crystal	space group	method	theoretical Eg [eV]
monoclinic Np1 Pb2 S6 Tl3	No. 12	HSE06 hybrid DFT	1.26
Zr4SnN3	P63/mmc	r2SCAN meta-GGA	0.00